Computed values

scheelite-type barium molybdate in I4₁/a
functional: MS-PBEl
formation energy: -2.54 eV per atom
observed: formation enthalpy -1548 kJ/mol

tetragonal NbTl₂KSe₄ in I-42m
functional: TPSS
formation energy: -0.78 eV per atom